Calculated properties

monoclinic Al1 Nb3 O9 [C2/c] by r2SCAN (remark: without LO-TO splitting) => highest zone-center phonon 988 cm⁻¹